Relaxed structures from a DFT study of Hf on Al's site next to Si on Al's site in Al2O3 (R-3c)

They can include metastable forms and reference structures, such as a clean host or a free molecule. Learned potentials proposed many of the starting structures, and made any amorphous part.

A periodic cell (Al74HfO114Si, charge +2), relaxed in HSE06:
190
Lattice="4.7529 10.9763 -4.3267 7.1293 -9.6043 -4.3267 -11.8822 -1.372 -4.3267" pbc="T T T"
O -0.723 -1.483 -11.905
O 1.656 0.103 -11.892
O -0.926 1.368 -11.89
Al 0.002 -0.007 -11.051
Al 0 -2.743 -10.571
Al -2.381 1.371 -10.563
Al 2.378 1.37 -10.565
O -1.617 -5.341 -9.718
O -3.825 -4.121 -9.743
O 0.924 -4.11 -9.731
O 3.105 -2.851 -9.735
O -1.65 -2.848 -9.736
O -4.027 -1.262 -9.737
O 0.727 -1.258 -9.733
O 5.48 -1.256 -9.738
O -1.454 0.003 -9.73
O 3.298 0.002 -9.731
O -4.029 1.258 -9.733
O 0.729 1.261 -9.728
O 5.48 1.261 -9.743
O -1.649 2.853 -9.729
O 3.102 2.855 -9.729
O -3.832 4.114 -9.731
O 0.923 4.115 -9.732
O -1.647 5.371 -9.733
Al -4.746 -5.465 -8.87
Al 0.023 -5.479 -8.873
Al -2.378 -1.37 -8.899
Al 2.377 -1.37 -8.903
Al 7.126 -1.348 -8.901
Al -4.753 2.743 -8.897
Al -0.002 2.746 -8.901
Al 4.754 2.742 -8.903
Al -2.374 6.852 -8.894
Al -2.367 -4.104 -8.4
Al 2.358 -4.1 -8.412
Al -4.747 0.004 -8.419
Al -0.006 -0.006 -8.415
Al 4.76 -0.002 -8.424
Al 9.507 -0.005 -8.411
Al -2.381 4.116 -8.41
Al 2.38 4.123 -8.415
Al -4.746 8.221 -8.403
Al -4.754 -8.237 -8.334
O -0.92 -9.602 -7.576
O -3.1 -8.35 -7.564
O -5.476 -6.744 -7.567
O -0.731 -6.747 -7.572
O -3.293 -5.479 -7.564
O 1.456 -5.488 -7.568
O -5.48 -4.225 -7.573
O -0.724 -4.225 -7.56
O 3.987 -4.204 -7.562
O -3.109 -2.63 -7.573
O 1.64 -2.621 -7.57
O 6.4 -2.611 -7.58
O -5.691 -1.36 -7.571
O -0.924 -1.373 -7.571
O 3.825 -1.353 -7.555
O 8.586 -1.379 -7.579
O -3.107 -0.113 -7.579
O 1.645 -0.107 -7.562
O 6.406 -0.106 -7.578
O -5.489 1.478 -7.576
O 4.032 1.476 -7.576
O 8.78 1.48 -7.57
O -3.294 2.74 -7.565
O 1.456 2.75 -7.562
O 6.208 2.74 -7.572
O -5.475 4.002 -7.57
O -0.725 4 -7.566
O 4.018 3.99 -7.554
O 8.769 4.002 -7.563
O -7.863 5.596 -7.571
O -3.105 5.601 -7.573
O 1.645 5.595 -7.564
O -5.677 6.857 -7.573
O -0.921 6.865 -7.579
O -3.102 8.122 -7.574
O -0.712 1.483 -7.549
Al 2.385 1.377 -6.807
Al -0.009 5.497 -6.754
Al -7.135 -6.86 -6.723
Al -2.372 -6.855 -6.723
Al 2.364 -6.868 -6.729
Al -4.753 -2.746 -6.73
Al -0.008 -2.744 -6.729
Al 4.753 -2.727 -6.735
Al 9.506 -2.731 -6.725
Al -7.124 1.365 -6.735
Al -2.377 1.363 -6.748
Al 7.135 1.368 -6.734
Al -4.751 5.491 -6.731
Al 4.754 5.481 -6.727
Al -2.376 9.606 -6.735
Al 2.372 -9.605 -6.256
Al -2.386 -1.381 -6.261
Al 2.366 -1.391 -6.262
Al 7.136 -1.37 -6.257
Al -4.761 2.746 -6.256
Al 4.779 2.734 -6.264
Al -0.001 2.755 -6.265
Al -2.381 6.872 -6.26
Al 2.383 6.862 -6.258
Al -4.75 -5.485 -6.236
Al -0.001 -5.485 -6.239
Al 4.666 -5.433 -6.226
Al -7.125 -1.405 -6.236
Al -9.395 2.808 -6.192
Al 7.13 6.857 -6.241
O 3.099 -8.117 -5.413
O 0.914 -6.862 -5.406
O 5.634 -6.823 -5.37
O -1.648 -5.601 -5.4
O 3.072 -5.592 -5.396
O 7.935 -5.587 -5.368
O -8.773 -4.004 -5.41
O -4.024 -4.004 -5.407
O 0.726 -4.001 -5.401
O 5.484 -4.002 -5.406
O -6.206 -2.755 -5.412
O -1.455 -2.74 -5.403
O 3.298 -2.735 -5.401
O -8.776 -1.485 -5.419
O -4.034 -1.485 -5.418
O 0.734 -1.487 -5.409
O 5.486 -1.488 -5.415
O -6.424 0.105 -5.438
O -1.657 0.105 -5.428
O 3.092 0.135 -5.371
O -8.589 1.365 -5.417
O -3.843 1.368 -5.415
O 0.968 1.366 -5.353
O 5.673 1.364 -5.411
O -6.409 2.63 -5.408
O -1.63 2.635 -5.373
O 3.105 2.572 -5.396
O -4.035 4.229 -5.411
O 0.734 4.206 -5.372
O 5.474 4.22 -5.403
O -1.453 5.502 -5.433
O 3.3 5.486 -5.406
O 5.481 6.745 -5.404
O 0.735 6.754 -5.409
O 3.108 8.347 -5.412
O 0.922 9.607 -5.416
Al -2.378 -4.115 -4.57
Al 2.367 -4.105 -4.552
Al -0.025 -0.052 -4.59
Al -4.777 -0.016 -4.578
Al 4.8 -0.022 -4.568
Al 2.415 4.128 -4.583
Al -2.408 4.151 -4.592
Al 4.752 8.221 -4.56
Al 4.725 -8.236 -4.542
Al -9.489 -0.018 -4.543
Si 2.435 1.314 -4.187
Al 2.365 -6.856 -4.078
Al 0.002 -2.773 -4.083
Al 4.752 -2.753 -4.084
Al -4.752 -2.746 -4.09
Al -7.131 1.38 -4.083
Al -2.448 1.351 -4.126
Al 4.772 5.498 -4.084
Al 0.008 5.562 -4.133
O 1.825 2.721 -3.35
O -5.489 -1.261 -3.258
O -3.311 -0.013 -3.255
O 1.532 0.071 -3.303
O -0.798 1.125 -3.278
O -5.482 1.258 -3.257
O 3.953 1.266 -3.316
O -0.998 4.268 -3.281
O 1.643 -5.373 -3.236
O -0.924 -4.128 -3.241
O 3.831 -4.118 -3.243
O -3.103 -2.858 -3.248
O 1.653 -2.846 -3.244
O -0.694 -1.284 -3.231
O 4.036 -1.257 -3.249
O -3.09 2.864 -3.235
O 3.846 4.127 -3.236
O 1.642 5.314 -3.223
Hf 0.007 2.762 -2.518
Al -2.389 -1.381 -2.409
Al 2.401 -1.379 -2.401
Al -0.027 -0.08 -1.876
O 0.938 -1.385 -1.094
O -1.661 -0.109 -1.078
O 0.72 1.418 -1.043

A periodic cell (Al74HfO114Si), relaxed in HSE06:
190
Lattice="4.7529 10.9763 -4.3267 7.1293 -9.6043 -4.3267 -11.8822 -1.372 -4.3267" pbc="T T T"
O -0.728 -1.483 -11.906
O 1.649 0.112 -11.888
O -0.92 1.369 -11.893
Al -0.003 -0.007 -11.049
Al -0.004 -2.746 -10.578
Al -2.374 1.374 -10.572
Al 2.376 1.372 -10.552
O 3.09 -2.867 -9.753
O -1.653 2.873 -9.753
O -1.644 -5.372 -9.73
O -3.817 -4.133 -9.745
O 0.911 -4.12 -9.739
O -1.653 -2.857 -9.736
O -4.03 -1.269 -9.743
O 0.719 -1.271 -9.749
O 5.493 -1.259 -9.748
O -1.462 -0.011 -9.748
O 3.302 0.003 -9.729
O -4.022 1.26 -9.731
O 0.727 1.255 -9.729
O 5.493 1.26 -9.749
O 3.098 2.859 -9.729
O -3.823 4.126 -9.735
O 0.915 4.128 -9.749
O -1.649 5.387 -9.739
Al -4.748 -5.495 -8.894
Al -0.001 -5.483 -8.885
Al -2.384 -1.371 -8.902
Al 2.37 -1.38 -8.91
Al 7.131 -1.378 -8.902
Al 4.761 2.744 -8.91
Al -4.736 2.757 -8.892
Al -0.005 2.753 -8.91
Al -2.373 6.859 -8.885
Al -4.753 -8.235 -8.394
Al -2.381 -4.117 -8.415
Al 2.372 -4.136 -8.423
Al -4.769 0.011 -8.422
Al -0.01 0.004 -8.405
Al 4.753 -0.01 -8.405
Al 9.507 -0.002 -8.415
Al -2.393 4.13 -8.423
Al 2.384 4.122 -8.405
Al -4.752 8.234 -8.394
O 3.855 -1.462 -7.66
O -0.819 1.508 -7.66
O 4.091 4.071 -7.66
O -0.923 -9.603 -7.561
O -3.106 -8.345 -7.561
O -5.478 -6.748 -7.574
O -0.732 -6.748 -7.566
O -3.298 -5.488 -7.58
O 1.45 -5.496 -7.574
O -5.479 -4.235 -7.572
O -0.737 -4.229 -7.572
O 4.029 -4.249 -7.581
O 1.631 -2.693 -7.572
O 6.424 -2.652 -7.583
O -3.121 -2.637 -7.579
O -5.697 -1.365 -7.573
O -0.943 -1.37 -7.571
O 8.596 -1.383 -7.579
O 1.62 -0.223 -7.582
O -3.134 -0.122 -7.583
O 6.41 -0.131 -7.571
O -5.5 1.491 -7.575
O 4.135 1.516 -7.582
O 8.783 1.478 -7.572
O -3.32 2.751 -7.581
O 1.372 2.824 -7.582
O 6.269 2.76 -7.572
O -5.48 4.016 -7.567
O 8.787 4.005 -7.574
O -0.773 4.05 -7.572
O -7.853 5.606 -7.572
O -3.11 5.608 -7.574
O 1.66 5.618 -7.571
O -5.677 6.864 -7.574
O -0.919 6.868 -7.572
O -3.103 8.124 -7.566
Al -7.121 -6.862 -6.731
Al -2.383 -6.855 -6.722
Al 2.369 -6.867 -6.731
Al -4.763 -2.751 -6.732
Al 4.781 -2.77 -6.748
Al -0.025 -2.747 -6.734
Al 9.516 -2.748 -6.732
Al -7.118 1.409 -6.697
Al -2.415 1.361 -6.748
Al 7.144 1.353 -6.734
Al -4.757 5.497 -6.731
Al 0.008 5.511 -6.734
Al 4.761 5.527 -6.748
Al -2.37 9.607 -6.722
Al 2.38 -9.606 -6.252
Al -4.754 -5.484 -6.252
Al 4.745 -5.499 -6.251
Al 2.385 -1.517 -6.304
Al -2.408 -1.382 -6.262
Al 7.152 -1.394 -6.262
Hf 2.376 1.372 -6.324
Al -4.76 2.756 -6.251
Al -0.132 2.809 -6.304
Al 4.873 2.826 -6.304
Al 2.382 6.892 -6.262
Al 7.141 6.86 -6.251
Al -0.002 -5.492 -6.245
Al -7.123 -1.386 -6.219
Al -9.498 2.758 -6.219
Al -2.38 6.863 -6.245
O 3.331 -0.229 -5.545
O 0.511 1.346 -5.545
O 3.285 3 -5.545
O 3.112 -8.126 -5.412
O 0.937 -6.866 -5.427
O 5.671 -6.864 -5.401
O -1.657 -5.588 -5.422
O 3.106 -5.613 -5.408
O 7.858 -5.607 -5.405
O -8.774 -4.004 -5.401
O -4.025 -4.001 -5.41
O 0.724 -4.007 -5.404
O 5.497 -4.036 -5.415
O -6.209 -2.75 -5.403
O 3.321 -2.828 -5.426
O -1.462 -2.736 -5.416
O 5.541 -1.55 -5.403
O -8.772 -1.485 -5.387
O -4.049 -1.488 -5.418
O 0.732 -1.486 -5.395
O -6.41 0.114 -5.405
O -1.738 0.093 -5.403
O -8.588 1.379 -5.387
O -3.869 1.373 -5.415
O 5.672 1.378 -5.395
O -6.405 2.637 -5.401
O -1.735 2.654 -5.426
O -4.039 4.232 -5.408
O 0.722 4.225 -5.395
O 5.541 4.291 -5.426
O -1.457 5.493 -5.404
O 3.324 5.575 -5.403
O 0.737 6.75 -5.416
O 5.498 6.78 -5.415
O 3.11 8.366 -5.418
O 0.923 9.602 -5.41
Al 4.748 -8.235 -4.558
Al -2.373 -4.11 -4.575
Al 2.377 -4.137 -4.565
Al 4.807 -0.076 -4.59
Al -4.763 -0.001 -4.567
Al -0.095 -0.009 -4.59
Al -2.397 4.126 -4.565
Al 2.414 4.203 -4.59
Al 4.755 8.242 -4.567
Al -9.507 0 -4.533
Al 2.394 -6.853 -4.097
Al 4.757 -2.773 -4.095
Al -4.753 -2.741 -4.089
Al 0.016 -2.736 -4.095
Al -7.133 1.373 -4.067
Al -2.405 1.383 -4.095
Al -0.002 5.47 -4.095
Al 4.775 5.508 -4.095
Si 2.376 1.372 -3.8
O 1.664 -5.361 -3.255
O -0.916 -4.086 -3.256
O -3.102 -2.839 -3.252
O -5.482 -1.26 -3.253
O 3.839 -4.123 -3.24
O 1.663 -2.842 -3.249
O 4.041 -1.274 -3.225
O -0.712 -1.244 -3.247
O -3.306 0.002 -3.245
O 1.49 0.043 -3.169
O -5.484 1.258 -3.247
O -0.749 1.253 -3.225
O 3.97 1.271 -3.169
O 1.667 2.804 -3.169
O -3.115 2.852 -3.24
O -0.918 4.097 -3.249
O 3.834 4.138 -3.225
O 1.653 5.354 -3.247
Al -2.379 -1.36 -2.406
Al 2.401 -1.401 -2.37
Al -0.039 2.737 -2.37
Al -0.017 0.001 -1.893
O 0.926 -1.366 -1.079
O -1.656 -0.109 -1.076
O 0.722 1.479 -1.061

A periodic cell (Al74HfO114Si, charge -2), relaxed in HSE06:
190
Lattice="4.7529 10.9763 -4.3267 7.1293 -9.6043 -4.3267 -11.8822 -1.372 -4.3267" pbc="T T T"
O -0.737 -1.485 -11.894
O -0.934 1.373 -11.889
O 1.615 0.062 -11.845
Al 0.008 -0.003 -11.041
Al 2.376 1.373 -10.737
Al 0.01 -2.74 -10.572
Al -2.362 1.373 -10.576
O 3.087 -2.859 -9.752
O -1.644 2.873 -9.752
O -1.641 -5.347 -9.731
O -3.82 -4.116 -9.729
O 0.915 -4.125 -9.739
O -1.644 -2.847 -9.736
O -4.004 -1.267 -9.746
O 0.712 -1.284 -9.713
O 5.49 -1.257 -9.745
O -1.459 -0.009 -9.745
O 3.305 0.011 -9.73
O 0.732 1.249 -9.73
O -4.001 1.263 -9.731
O 5.508 1.26 -9.713
O 3.091 2.858 -9.73
O -3.818 4.113 -9.737
O 0.907 4.141 -9.713
O -1.654 5.387 -9.739
Al -4.749 -5.494 -8.881
Al 0.007 -5.501 -8.89
Al -2.365 -1.366 -8.894
Al 2.377 -1.351 -8.912
Al 7.118 -1.363 -8.894
Al -4.727 2.749 -8.889
Al 0.016 2.733 -8.912
Al 4.734 2.736 -8.912
Al -2.393 6.861 -8.89
Al -4.705 -8.247 -8.368
Al -2.371 -4.122 -8.414
Al 2.367 -4.124 -8.427
Al -4.748 -0.003 -8.424
Al 0.019 0.012 -8.398
Al 4.732 0.012 -8.398
Al 9.508 0.009 -8.414
Al -2.381 4.129 -8.427
Al 2.376 4.094 -8.398
Al -4.764 8.282 -8.368
O 3.854 -1.454 -7.653
O -0.811 1.506 -7.653
O 4.085 4.066 -7.653
O -5.48 -6.749 -7.567
O -0.722 -6.738 -7.562
O -3.295 -5.478 -7.567
O 1.456 -5.493 -7.576
O -5.477 -4.247 -7.568
O -0.729 -4.23 -7.576
O 4.013 -4.234 -7.576
O 1.633 -2.693 -7.571
O -3.09 -2.645 -7.571
O 6.417 -2.638 -7.577
O -5.597 -1.43 -7.585
O -0.937 -1.367 -7.568
O 8.588 -1.352 -7.571
O 1.632 -0.211 -7.55
O -3.118 -0.122 -7.577
O 6.405 -0.126 -7.568
O -5.444 1.504 -7.579
O 4.12 1.52 -7.55
O 8.78 1.485 -7.576
O -3.298 2.758 -7.576
O 1.376 2.809 -7.55
O 6.269 2.762 -7.571
O -5.47 4.02 -7.575
O -0.774 4.049 -7.571
O 8.782 4.009 -7.576
O -7.842 5.614 -7.568
O -3.11 5.602 -7.576
O 1.659 5.611 -7.568
O -5.674 6.862 -7.567
O -0.924 6.863 -7.576
O -3.099 8.111 -7.562
O -0.861 -9.607 -7.518
O -3.132 -8.289 -7.518
Al -7.119 -6.866 -6.735
Al -2.385 -6.865 -6.714
Al 2.365 -6.866 -6.735
Al -4.722 -2.783 -6.729
Al -0.022 -2.752 -6.736
Al 4.775 -2.756 -6.743
Al 9.523 -2.697 -6.729
Al -7.067 1.421 -6.719
Al -2.399 1.359 -6.743
Al 7.147 1.358 -6.736
Al -4.754 5.502 -6.735
Al 0.002 5.512 -6.736
Al 4.752 5.515 -6.743
Al -2.378 9.614 -6.714
Al 2.378 -1.508 -6.308
Al -7.048 -1.397 -6.266
Al -2.395 -1.382 -6.253
Al 7.147 -1.381 -6.253
Al -9.526 2.829 -6.266
Al -0.12 2.811 -6.308
Al 4.869 2.815 -6.308
Al 2.375 6.882 -6.253
Al 2.367 -9.596 -6.245
Al -4.756 -5.499 -6.245
Al -0.008 -5.501 -6.249
Al 4.727 -5.48 -6.25
Hf 2.376 1.373 -6.162
Al -4.734 2.763 -6.25
Al 7.135 6.835 -6.25
Al -2.385 6.874 -6.249
O 3.328 -0.236 -5.518
O 0.506 1.353 -5.518
O 3.294 3.002 -5.518
O 3.114 -8.12 -5.412
O 0.932 -6.872 -5.425
O 5.643 -6.834 -5.41
O -1.656 -5.592 -5.418
O 3.093 -5.609 -5.411
O 7.854 -5.591 -5.389
O -8.786 -4.043 -5.41
O -4.022 -4.013 -5.409
O 0.716 -4.026 -5.404
O 5.492 -4.022 -5.413
O -6.188 -2.765 -5.405
O -1.473 -2.758 -5.419
O 3.31 -2.826 -5.424
O -8.698 -1.594 -5.389
O -4.032 -1.494 -5.402
O 0.705 -1.524 -5.424
O 5.536 -1.537 -5.402
Al -9.506 0.001 -5.413
O -6.394 0.111 -5.389
O -1.724 0.091 -5.402
O -3.854 1.371 -5.413
O 5.72 1.374 -5.424
O -8.529 1.499 -5.389
O -6.365 2.646 -5.41
O -1.728 2.663 -5.424
O -4.029 4.243 -5.411
O 0.702 4.268 -5.424
O 5.545 4.282 -5.424
O -1.47 5.51 -5.404
O 3.316 5.564 -5.402
O 0.723 6.771 -5.419
O 5.489 6.769 -5.413
O 3.098 8.355 -5.402
O 0.911 9.606 -5.409
Al 4.76 -8.218 -4.563
Al -2.378 -4.129 -4.567
Al 2.366 -4.141 -4.563
Al -4.762 0 -4.554
Al -0.066 -0.033 -4.57
Al 4.814 -0.039 -4.57
Al -2.394 4.138 -4.563
Al 2.38 4.19 -4.57
Al 4.756 8.24 -4.554
Al 2.388 -6.862 -4.1
Al 4.757 -2.767 -4.098
Al -4.762 -2.745 -4.087
Al -0.006 -2.746 -4.097
Al -2.4 1.38 -4.098
Al 0 5.495 -4.097
Al 4.77 5.505 -4.098
Al -7.168 1.339 -4.041
Si 2.376 1.373 -3.454
O -0.925 -4.099 -3.251
O 1.647 -2.897 -3.252
O -0.818 -1.298 -3.258
O 1.309 -0.228 -3.264
O 4.295 1.249 -3.264
O 1.523 3.097 -3.265
O -0.957 4.139 -3.252
O 1.66 5.475 -3.258
O 1.659 -5.382 -3.249
O 3.839 -4.133 -3.248
O -3.123 -2.861 -3.244
O -5.475 -1.267 -3.24
O 4.052 -1.291 -3.229
O -3.318 0.007 -3.241
O -5.483 1.261 -3.241
O -0.769 1.253 -3.229
O -3.123 2.858 -3.248
O 3.845 4.156 -3.229
Al -2.427 -1.379 -2.402
Al 2.386 -1.45 -2.392
Al -0.073 2.775 -2.393
Al -0.064 -0.058 -1.939
O 0.915 -1.378 -1.062
O -1.678 -0.118 -1.078
O 0.59 1.47 -1.062

A periodic cell (Al74HfO114Si, charge +2), relaxed in DD-r2SCAN (32.2% exact exchange):
190
Lattice="4.7188 10.8976 -4.2966 7.0782 -9.5354 -4.2966 -11.797 -1.3622 -4.2966" pbc="T T T"
O -0.718 -1.473 -11.822
O 1.644 0.101 -11.81
O -0.919 1.358 -11.808
Al 0.003 -0.008 -10.974
Al 0.001 -2.724 -10.499
Al -2.363 1.36 -10.491
Al 2.361 1.36 -10.493
O -1.605 -5.304 -9.651
O -3.798 -4.092 -9.676
O 0.917 -4.081 -9.663
O -1.637 -2.828 -9.669
O 3.083 -2.83 -9.667
O -3.998 -1.255 -9.67
O 0.723 -1.25 -9.665
O 5.441 -1.248 -9.671
O -1.444 0.002 -9.662
O 3.274 0.001 -9.664
O -4 1.249 -9.666
O 0.724 1.252 -9.661
O 5.441 1.252 -9.675
O -1.636 2.831 -9.662
O 3.081 2.833 -9.661
O -3.804 4.084 -9.663
O 0.915 4.085 -9.664
O -1.634 5.332 -9.665
Al -4.711 -5.427 -8.808
Al 0.023 -5.441 -8.811
Al -2.361 -1.361 -8.837
Al 2.36 -1.361 -8.84
Al 7.075 -1.339 -8.839
Al -4.718 2.722 -8.834
Al -0.001 2.725 -8.838
Al 4.721 2.722 -8.841
Al -2.356 6.803 -8.832
Al 2.34 -4.071 -8.355
Al -4.712 0.003 -8.361
Al -0.006 -0.006 -8.357
Al 4.726 -0.002 -8.366
Al 9.439 -0.005 -8.354
Al -2.363 4.086 -8.353
Al 2.364 4.093 -8.357
Al -4.719 -8.179 -8.279
Al -2.35 -4.076 -8.343
Al -4.712 8.161 -8.346
O -0.912 -9.534 -7.524
O -3.077 -8.29 -7.512
O -5.437 -6.697 -7.515
O -0.726 -6.7 -7.52
O -3.268 -5.441 -7.512
O 1.446 -5.449 -7.516
O -5.441 -4.195 -7.521
O -0.718 -4.195 -7.508
O 3.956 -4.173 -7.51
O -3.087 -2.612 -7.521
O 1.628 -2.603 -7.518
O 6.354 -2.592 -7.528
O -5.649 -1.351 -7.519
O -0.916 -1.364 -7.519
O 8.526 -1.37 -7.526
O 3.798 -1.343 -7.503
O -3.085 -0.112 -7.527
O 1.633 -0.106 -7.509
O 6.36 -0.105 -7.526
O -5.449 1.466 -7.524
O -0.707 1.471 -7.496
O 4.003 1.464 -7.523
O 8.717 1.468 -7.518
O -3.269 2.72 -7.512
O 1.446 2.729 -7.508
O 6.164 2.72 -7.52
O -5.435 3.974 -7.518
O -0.72 3.971 -7.513
O 3.989 3.961 -7.501
O 8.706 3.973 -7.511
O -7.807 5.554 -7.519
O -3.082 5.56 -7.521
O 1.633 5.553 -7.511
O -5.636 6.807 -7.521
O -0.913 6.816 -7.527
O -3.08 8.064 -7.522
Al 2.368 1.367 -6.758
Al -7.083 -6.811 -6.676
Al -2.355 -6.807 -6.676
Al 2.347 -6.819 -6.681
Al -4.718 -2.727 -6.683
Al -0.008 -2.725 -6.682
Al 4.719 -2.707 -6.688
Al 9.438 -2.712 -6.678
Al -7.071 1.355 -6.687
Al -2.36 1.352 -6.7
Al 7.084 1.358 -6.687
Al 4.721 5.441 -6.681
Al -4.717 5.451 -6.684
Al -0.009 5.458 -6.707
Al -2.359 9.536 -6.687
Al 2.356 -9.537 -6.214
Al -4.716 -5.447 -6.194
Al -0.001 -5.446 -6.197
Al 4.632 -5.393 -6.184
Al -7.074 -1.395 -6.194
Al -2.369 -1.373 -6.219
Al 2.35 -1.381 -6.22
Al 7.086 -1.361 -6.215
Al -4.726 2.726 -6.214
Al -0.001 2.734 -6.222
Al 4.745 2.715 -6.221
Al -9.326 2.786 -6.151
Al -2.364 6.822 -6.218
Al 2.367 6.812 -6.215
Al 7.079 6.807 -6.199
O 3.077 -8.06 -5.376
O 0.907 -6.813 -5.369
O -1.636 -5.561 -5.363
O 3.05 -5.552 -5.359
O -8.709 -3.977 -5.373
O -3.994 -3.976 -5.37
O 0.722 -3.974 -5.364
O 5.444 -3.974 -5.368
O -6.162 -2.735 -5.375
O -1.445 -2.721 -5.366
O 3.274 -2.716 -5.364
O -8.712 -1.474 -5.382
O -4.005 -1.475 -5.381
O 0.729 -1.476 -5.371
O 5.448 -1.477 -5.378
O -6.377 0.103 -5.401
O -1.645 0.103 -5.392
O -8.527 1.355 -5.379
O -3.816 1.358 -5.377
O 5.632 1.353 -5.374
O -6.361 2.611 -5.371
O 3.085 2.553 -5.359
O -4.006 4.198 -5.374
O 5.436 4.188 -5.366
O 3.276 5.446 -5.369
O -1.443 5.462 -5.396
O 0.73 6.705 -5.371
O 5.442 6.697 -5.367
O 3.086 8.285 -5.374
O 0.915 9.537 -5.378
O 5.592 -6.774 -5.333
O 7.879 -5.546 -5.331
O 3.07 0.133 -5.333
O 0.961 1.358 -5.313
O -1.616 2.616 -5.333
O 0.728 4.172 -5.332
Al -0.026 -0.053 -4.558
Al -2.391 4.122 -4.559
Al 2.4 4.098 -4.551
Al 4.692 -8.178 -4.511
Al -2.361 -4.086 -4.538
Al 2.351 -4.076 -4.52
Al -9.421 -0.019 -4.511
Al -4.743 -0.017 -4.546
Al 4.766 -0.023 -4.537
Al 4.718 8.162 -4.528
Si 2.42 1.304 -4.157
Al 2.349 -6.807 -4.051
Al 0.002 -2.754 -4.056
Al -4.718 -2.727 -4.063
Al 4.718 -2.734 -4.057
Al -2.431 1.34 -4.098
Al -7.079 1.369 -4.055
Al 0.008 5.523 -4.105
Al 4.739 5.458 -4.057
O 1.523 0.071 -3.278
O -0.794 1.112 -3.256
O 3.926 1.256 -3.292
O 1.819 2.702 -3.324
O -0.994 4.243 -3.257
O 1.632 -5.335 -3.214
O -0.916 -4.099 -3.219
O 3.804 -4.089 -3.221
O -3.081 -2.838 -3.226
O 1.641 -2.825 -3.222
O -5.45 -1.253 -3.235
O -0.689 -1.278 -3.209
O 4.006 -1.249 -3.227
O -3.287 -0.015 -3.233
O -5.443 1.249 -3.235
O -3.067 2.842 -3.213
O 3.822 4.097 -3.214
O 1.629 5.275 -3.201
Hf 0.006 2.742 -2.507
Al -2.372 -1.372 -2.392
Al 2.383 -1.37 -2.384
Al -0.027 -0.081 -1.865
O 0.931 -1.376 -1.086
O -1.649 -0.109 -1.071
O 0.715 1.407 -1.037
